Calculations on K₂Ba₂O₃ in C2/m with HSE06 yield a calculated band gap of 2.26 eV.
Calculations on LaNi₆Cu₆ in Immm with r²SCAN yield a calculated band gap of 0.00 eV.
Calculations on Rb₃Hg₂Br₅Cl₂ in I4/mmm with HSE06 yield a calculated band gap of 0.77 eV.
With HSE06, we obtain for CsLiTlSb in R3m a calculated band gap of 0.87 eV.
With r²SCAN+U, we obtain for cubic Cu₃B₇O₁₃Br boracite a calculated band gap of 1.66 eV.
Calculations on Rb₂Pt₃NpS₆ in Fmmm with HSE06 yield a calculated band gap of 2.06 eV.
With HSE06, we obtain for Np₂SnCl₈ in C2/m a calculated band gap of 3.02 eV.
Calculations on RbAgMnCl₄ in P2₁/m with HSE06 yield a calculated band gap of 4.42 eV.
With r²SCAN, we obtain for NaRe₂O₂F₆ in C2/m a calculated band gap of 0.00 eV.
With HSE06, we obtain for Hg₄AsI₅ in Cmce a calculated band gap of 1.83 eV.
Calculations on Hf₅MoSi₄ in P4/m with r²SCAN yield a calculated band gap of 0.00 eV.
With HSE06, we obtain for Sn₂Se₃ in Pnma a calculated band gap of 1.00 eV.